unsupported (010) nanosheet comprising 6 cationic layers of orthorhombic Pca21-ZrO₂, polar axis c, with 2 HF taken up on each face per 27 Å² cell; r²SCAN+rVV10 (remark: not checked against measurements); cation Bader charge averaged over cation layer 1 on both sides (layer 1 = outermost) 2.72 e; cation Bader charge averaged over cation layer 2 on both sides (layer 1 = outermost) 2.68 e; cation Bader charge averaged over cation layer 3 on both sides (layer 1 = outermost) 2.68 e
free-standing (101)-cut membrane of rutile-structured TiO₂ (P42/mnm) comprising 6 cationic layers, 2×1 cell, with 1 × (O replaced by 2 Cl) on each face per 50 Å² cell; r²SCAN+rVV10 (remark: not checked against measurements); cation Bader charge averaged over cation layer 1 on both sides (layer 1 = outermost) 2.27 e; cation Bader charge averaged over cation layer 2 on both sides (layer 1 = outermost) 2.35 e; cation Bader charge averaged over cation layer 3 on both sides (layer 1 = outermost) 2.36 e
free-standing Al₂O₃(2̄01) (θ parent phase, C2/m, thickness of 6 cation layers), indexed on a 11.8 × 2.9 × 5.6 Å cell, 2×1 cell, with 4 H2O taken up on each face per 41 Å² cell; r²SCAN+rVV10 (remark: not checked against measurements); cation Bader charge averaged over cation layer 1 on both sides (layer 1 = outermost) 2.50 e; cation Bader charge averaged over cation layer 2 on both sides (layer 1 = outermost) 2.50 e; cation Bader charge averaged over cation layer 3 on both sides (layer 1 = outermost) 2.50 e